Task: estimate the HSE result for VCe6O12 (R-3).
Answer: theoretical electronic band gap 0.17 eV

Q: What does r²SCAN give for Zr4C3N (R-3m)?
A: The spin polarization P of the electric current (P < 0 for minority spin) is 0.00 %, the minimum directional plasma frequency is 3.24 eV, the maximum directional plasma frequency ωp,max is 4.88 eV, the ρλ product is 21.8 10⁻¹⁶ Ω m², the resistivity × electron MFP, best axis is 17.8 10⁻¹⁶ Ω m² and the ρ × λ (worst-case axis) is 39.8 10⁻¹⁶ Ω m².

Q: What does r²SCAN give for an OsScHo(001) slab (Pnma)?
A: The work function φ is 3.23 eV.

Task: estimate the r²SCAN, averaged at 300 K, over all directions result for cubic perovskite BaSiO3 (Pm-3m).
Answer: mean hole effective mass mh* 1.67 mₑ

Task: estimate the r²SCAN result for BeK2O2 (P21/c).
Answer: formation energy from the elements -2.02 eV/atom

Q: What does Boltzmann equation in r²SCAN+U give for Dy2NiPtO6 (P21/c) (temperature: 300) (remark: without scattering by spins)?
A: The r2SCAN+U BTE lattice thermal conductivity κ_lat at room temperature, averaged over x, y and z is 4.50 W m⁻¹ K⁻¹ and the κ_lat along the lowest-conductivity axis (T = 300 K, BTE, r²SCAN+U) is 3.68 W m⁻¹ K⁻¹.

Task: estimate the the Boltzmann equation for a metal (on r²SCAN's electron-phonon coupling, with PBEsol's spin-orbit correction) result for GaHf2N (P63/mmc).
Answer: conduction-electron mean free path at room temperature calculated with r2SCAN plus any correction for spin-orbit interaction 7.2 nm, r2SCAN electron-phonon resistivity at room temperature, SOC-corrected where applicable 25.96 μΩ·cm, r2SCAN resistivity of a square wire of width 8 nm at room temperature, including any spin-orbit correction 39.7 μΩ·cm, Drude momentum relaxation time of electrons at room temperature in r2SCAN, with any spin-orbit coupling correction included 11.0 fs, resistivity anisotropy ρ_max/ρ_min (r2SCAN, with any spin-orbit correction) 1.63 and phonon-limited resistivity at room temperature along the most conductive direction (r2SCAN, with any spin-orbit correction) 22.62 μΩ·cm

Q: What does r²SCAN give for an AlSc2N(001) slab (C2/c)?
A: The surface formation energy is 1.73 J/m^2.

Task: estimate the r²SCAN result for Th2CN (P4/mmm).
Answer: formation energy from the elements -1.09 eV/atom

Task: estimate the r²SCAN+rVV10 result for delafossite AgLuO2 (R-3m).
Answer: compression modulus 127 GPa

Task: estimate the r²SCAN+rVV10 result for SmCs2F5 (Pnma).
Answer: volume per atom 20.3 Å³/atom

Task: estimate the r²SCAN+rVV10 result for Ba4SrO5 (I4/m).
Answer: net magnetization 0.00 Bohr magnetons per atom